Formula & Theory & Remark & E$_{TS}$ − E(gas-phase reactant) [eV] \\
\hline
H atom transfer from adsorbed Si$_{2}$H$_{6}$ to the Si-terminated TaSi$_{2}$(10-12) surface, leaving SiH$_{3}$SiH$_{2}$* & optB88-vdW//rev-vdW-DF2 & the same calculation in rev-vdW-DF2 missed its lab check; it probably has a faster way to split; the saddle is mainly another motion than the bond's breaking; further bonds break past the saddle & -0.98 \\